GGA-PBE run on CrWCN (R3m, #160) finished: E_f = -0.08 eV/atom
GGA-PBEsol run on rhombohedral Ba2BiTaO6, -2% biaxial strain in the (0001) plane finished: effective mass of electrons = 0.49 mₑ